Calculated properties

Calculations on an inhibitor layer of CF3COOH (bound by CF3COOH + NH2* → C2O2F3* + NH3) on NH2/NH-terminated amorphous Si3N4 (4.3 NH2/nm², 4.3 NH/nm²) (1.16 nm² periodic slab model) with r2SCAN+rVV10 (remark: this method missed its lab check on layers' densities and losses; one patch of a glass that a learned potential made; the slab has a lower form) yield a saturation coverage, until sites run out or further molecules gain over 0.7 eV less than the first of 3.4 molecules per nm².
Calculations on an In atom (bonded to 6 O at 2.09 to 2.32 Å) in a-InGaZnO (In:Ga:Zn = 3:1:2) (quenched sample no. 7, free of defects) with HSE06 on r2SCAN geometries (remark: such values missed their lab check, which had only other elements; a learned potential made the glass) yield a quadrupole coupling constant C_Q of ¹¹⁵In of 245 MHz.
Calculations on an isolated system of one neutral hydrogen atom and one neutral scandium atom (most stable electronic state found within the spin-unrestricted approach) with scalar-relativistic r2SCAN yield a ⟨S²⟩ at 0.25 Å of 2.03, a ⟨S²⟩ at 0.3 Å of 2.01, a ⟨S²⟩ at 0.35 Å of 2.01, a ⟨S²⟩ at 0.4 Å of 0.00, a ⟨S²⟩ at 0.45 Å of 0.00 and a ⟨S²⟩ at 0.5 Å of 0.00.
With r2SCAN+rVV10, we obtain for the reaction Si-N + NH3 → Si-NH2 + H-N of one molecule with one Si-N bond in amorphous silicon nitride with excess silicon and 13 at.% incorporated H (SiN:H, simulated as Si52N56H16) (one scissile bond of 1.78 Å, chosen for a low-energy TS, Si under attack linked to 3 N and 1 Si, leaving-group N linked to 3 Si at 103° and 113° to the scissile bond) (remark: this method missed its lab check on reaction energies; the glass is a bond-switching model) a Gibbs free energy of reaction at 25 °C with each gas at 1 bar of 0.26 eV, a Gibbs free energy of reaction at 400 °C with each gas at 1 bar of 0.88 eV and a Gibbs free energy of reaction at 900 °C with each gas at 1 bar of 1.64 eV.
With ωB97M-V//ωB97X-D3(BJ), we obtain for gaseous AlF(NH2)2 (name: diamidofluoroaluminium) a vertical ionization potential of 9.81 eV.
With detailed balance with unit sticking on rev-vdW-DF2, we obtain for atomic I adsorbed on Si-terminated C49-TiSi2(021) (axes a < c < b) (remark: this method missed its lab check on binding energies) a log10(k_des/s⁻¹) at 200 °C of -15.5, a log10(k_des/s⁻¹) at 300 °C of -10.3 and a log10(k_des/s⁻¹) at 400 °C of -6.7.
Calculations on a nonpolar o-phase (Pbcn) Hf0.5Zr0.5O2 (101) film with 7 layers of metal ions and vacuum on both sides (indexing cell: 4.9 × 5.7 × 5.2 Å, cation order: alternating Hf/Zr planes, adsorbates: none) with one-shot HSE06 on r2SCAN+rVV10 orbitals and geometries (remark: not checked against measurements; the k-mesh can miss a band edge) yield an ionisation energy (mean of both faces) of 7.48 eV, a mean of the top- and bottom-surface EAs of 1.98 eV and a calculated energy gap (counting any surface states) of 5.50 eV.
Calculations on trimethoxy(propyl)silane adsorbed on bare ruthenium(0001) (1.01 nm² periodic slab model) with transition-state theory on r2SCAN+rVV10 yield an Arrhenius E_a for molecular desorption at 250 °C of 1.80 eV, a log10 of the pre-exponential factor for molecular desorption in s⁻¹ at 250 °C of 20.2, a log10 k_des (k_des in s⁻¹) for desorption of the intact molecule at 150 °C of -1.2, a log10 k_des (k_des in s⁻¹) for desorption of the intact molecule at 250 °C of 2.9, a log10 k_des (k_des in s⁻¹) for desorption of the intact molecule at 350 °C of 5.6 and a log10 k_des (k_des in s⁻¹) for desorption of the intact molecule at 450 °C of 7.6.
Calculations on gaseous TiCl(NMe2)2⁻ (triplet, anion of: chlorobis(dimethylamido)titanium) with ωB97M-V//ωB97X-D3(BJ) (remark: the singlet is spin-contaminated, so the true gap may differ much; a ground state's spin is unsure) yield an electronic energy of the singlet state with respect to the triplet state of 0.14 eV.
Calculations on the dissociation of adsorbed Al(CH3)3I into adsorbed Al(CH3)2I and CH3 on the Al-terminated Al3Ti(110) surface with harmonic transition-state theory on r2SCAN+rVV10//rev-vdW-DF2 (remark: the same calculation in rev-vdW-DF2 missed its lab check on barriers; an adsorbate has partly split; only an estimate, as no saddle converged) yield a log10 of the reverse rate constant in s⁻¹ at 300 °C, per site at unit coverages of 5.7.
With DFT-r2SCAN, we obtain for interstitial Ru in zinc-blende GaAs in F-43m (charge +2, atom: Ru with 4 Ga at 2.61 to 2.62 Å and 6 As at 2.79 to 2.80 Å, part of the defect) a Ru Bader charge q (ground state) of 0.09 e.
With optB88-vdW//r2SCAN+rVV10, we obtain for the reaction [CHO2]* + HfCp(NMe2)3 → NMe2* + [CHO2]Hf(C5H5)(NMe2)2* (HfCp(NMe2)3 = (cyclopentadienyl)tris(dimethylamido)hafnium) at a full inhibitor layer of HCOOH (bound by HCOOH → CHO2* + ½ H2; 7.4 per nm²), less one molecule per cell, on bare W(110) (1.48 nm² cell) (remark: not checked against measurements) a reaction energy from the separated reactants to the adsorbed products of -0.45 eV.
With DFT-r2SCAN, we obtain for NiSi in Pnma, orthorhombic (structure type MnP, b < a < c, shear plane (101), shear direction [010], all other σ_ij = 0) (remark: not well converged with the k-mesh, so an early peak may not be real; past the peak, where the crystal may have given way) a shear component of the Cauchy stress at an imposed shear strain of 11.8% of 11.9 GPa.
With HISS, we obtain for zinc incorporated on the lanthanum sublattice (Zn_La) in hexagonal La2O3 in P-3m1, trigonal (spin magnetic moments of 1 and 0 μB in charge states -2 and -3, respectively) (remark: one charge is never the lowest (negative U); the host also self-traps holes; such values missed their lab check) a FWHM at 0 K of the luminescence from hole capture by a centre of charge -3 of 0.48 eV.
With optB88-vdW//rev-vdW-DF2, we obtain for the reaction Al(dmap)I2* → Al(dmap)I* + I* on Al-terminated θ-CuAl2(001) (dmap: 1-dimethylamino-2-propoxide) (remark: this method puts whole depositions too far uphill) a reaction energy with each species adsorbed separately of 0.03 eV.
With DFT-r2SCAN, we obtain for an O atom (bonded to 1 In and 3 Zn; 3.14 Å from the defect) at interstitial H (charge -1; as H on metal; nearest metals Zn at 1.6 Å, Zn at 1.8 Å, In at 2.7 Å, In at 2.7 Å and Zn at 3.2 Å) in a-InGaZnO4 (remark: not checked against measurements; a learned potential made the glass; usually not the lowest form at this charge; includes a lasting rearrangement of the glass; without the cell's charged background, about 0.2 eV higher per unit of positive charge; with the core hole its sign may differ) a ΔE_B(O 1s, initial state) with respect to the pristine-film O average of -0.03 eV and an initial-state oxygen 1s core-electron binding energy minus that of the same atom without the defect of 0.21 eV.
Calculations on Al at the Σ3 (112)[1-10] symmetric tilt grain boundary (coherent twin) in bcc Mo (substituting for Mo, 1.37 solute atoms per nm²) with PBEsol + Landauer transport (remark: the same calculation in r2SCAN missed its lab check on pure metals' clean boundaries; the solute hardly binds there; the solute's site lies off the boundary plane; may not be converged) yield an impurity-induced excess boundary resistance (resistance × area) of 0.075 fΩ m², a specific resistance (resistance × area) of 0.723 fΩ m², an electron reflection coefficient R (mean) of 47.3 % and a Landauer conductance per unit cross-sectional area of 0.6539 ×10¹⁵ S/m².
Calculations on the gas-phase release of a singly charged hydrogen cation from AlH2(OH2)⁺ to form AlH(OH2) with ωB97M-V//ωB97X-D3(BJ) (remark: not checked against measurements; a structure keeps a stray imaginary mode) yield a reaction energy for dissociation at 0 K of 10.15 eV.
Calculations on cyclo[CH(SiCl3)CHCHCHCH]* → cyclo[CH(SiCl2)CHCHCHCH]* + Cl* on the Sc/Si-terminated ScSi(010) surface (axes c < a < b) with harmonic transition-state theory on rev-vdW-DF2 (remark: this method missed its lab check on barriers) yield a log10 k_f(200 °C) in s⁻¹ of 9.5, a log10 k_f(300 °C) in s⁻¹ of 9.9, a log10 k_f(400 °C) in s⁻¹ of 10.3 and a log10 of the reactive uptake coefficient per gas-surface collision at T = 300 °C of 0.0.
Calculations on reacted O3 (split into 3 × O (on Si)) on (100) surface of Si0.5Ge0.5 with each dimer capped by OH at silicon and H at germanium, the groups alternating sides along the row (surface concentration Γ = 0.82 nm⁻²) with r2SCAN on r2SCAN+rVV10 geometries (remark: one random arrangement of the alloy; other products may be lower) yield a change in vacuum level on adsorption (after minus before) of 0.04 eV.
Calculations on P_Ge at the ESF on the (111) plane in Ge in Fd-3m, cubic (charge q = +1, vs. the same site in the bulk crystal) with PBEsol on rescaled r2SCAN geometries (VASP) (remark: not checked against measurements) yield an E_seg (cubic stacking, 1.2 Å from the fault midplane) of -0.019 eV and an E_seg (hexagonal stacking, 2.0 Å from the fault midplane) of -0.023 eV.
Calculations on gaseous GaCl2(OH2) (name: aquadichlorogallium) with ωB97M-V//ωB97X-D3(BJ) yield a change in cation energy upon geometry optimization from the neutral structure of -1.61 eV and an anion ΔE_relax (neutral geometry → loosely bound fragments) of -1.16 eV.
With DFT-HSE06, we obtain for nickel incorporated on the indium sublattice (Ni_In) in InSb-I (remark: a further charge may be stable; this method missed its lab check) a highest stable charge state of 0.00 e and a lowest stable charge state q of -1 e.
Calculations on an isolated system of one neutral selenium atom and one neutral barium atom (energy: CM frame, scattering: classical, potential: repulsive part, state: lowest found) with scalar-relativistic ωB97M-V (remark: not checked against measurements) yield a momentum-transfer cross section at 100 eV of 5.49 Å², a momentum-transfer cross section at 300 eV of 3.35 Å², a momentum-transfer cross section at 1000 eV of 1.80 Å² and a momentum-transfer cross section at 3000 eV of 0.942 Å².